First-principles data

Mo<sub>3</sub>Al (Pm-3n), gallium-for-aluminum substitution (Ga<sub>Al</sub>) by DFT-r2SCAN (remark: not checked against measurements) -> defect formation energy of dissolved Ga, chemical potentials fixed by bulk Ga and bulk Al 0.26 eV